According to DD-PBE0 on HSE06 geometries, a defect pair of interstitial Mn and substitutional Ga (Mn_i–Ga_Si) in diamond cubic Si (charge 0, spin 2, about Cs symmetry, nucleus: Mn with 9 Si at 2.45 to 2.80 Å and 1 Ga at 2.49 Å, part of the defect and with the most spin) (remark: transition-metal guests' couplings missed their lab check; the orbital term is left out, and may be large) has a ⁵⁵Mn isotropic hyperfine coupling constant of -90.1 MHz and a ⁵⁵Mn anisotropic hyperfine coupling b (A∥ = a + 2b) of -11.8 MHz.

According to PBEsol on HSE06 geometries, a Mn substitutional on Ga (Mn_Ga) in wurtzite GaN (No. 186) (charge +1, spin 3/2, about Cs symmetry, nucleus: Mn with 4 N at 1.87 to 1.91 Å, part of the defect and with the most spin) (remark: transition-metal guests' couplings missed their lab check; the orbital term is left out, and may be large) has a ⁵⁵Mn isotropic hyperfine coupling constant of -85.2 MHz and a ⁵⁵Mn anisotropic hyperfine coupling b (A∥ = a + 2b) of -28.0 MHz.